[PBEsol] Sr2Zn3Ga4Si in P-4m2, +1.6% biaxial strain in the (001) plane: volume = 20.0 Å³ per atom